Formula & Symmetry & Method & Result \\
\hline
Hf3WTi2N6 & C2/m & DFT-r2SCAN & volume 10.7 A^3/atom \\
Sc6GaTe2 & P-62m & SevenNet-l3i5 (machine-learned potential) & bulk modulus 72 GPa \\